Task: estimate the rev-vdW-DF2 result for cyclo[C(CH2)CHCHCHCH](ads) on Ir(100).
Answer: d(C_ads–Ir_surf), shortest 2.14 Å and maximum C-C bond length within the adsorbate 1.49 Å